Crystal & Space group & System & Functional & Remark & ZPL energy for hole capture by the 0 charge state [eV] & Reorganization energy for hole capture by the q = 0 defect [eV] & Mean energy of the phonons coupled to hole capture by a centre of charge 0 [meV] & Classical hole capture barrier (q = 0) [eV] & PL peak position for radiative hole capture by the 0 charge state [eV] & Full width at half maximum of the emission band at 300 K for hole capture at charge 0 [eV] \\
\hline
Cd2P6O17 & P21/c & interstitial Cd & r2SCAN with HSE06 band edges & further charges may be stable; By its imaginary polar vibration the perfect crystal would distort at 0 K, and these numbers are for the undistorted form & 4.04 & 1.25 & 57 & 1.56 & 2.79 & 0.70 \\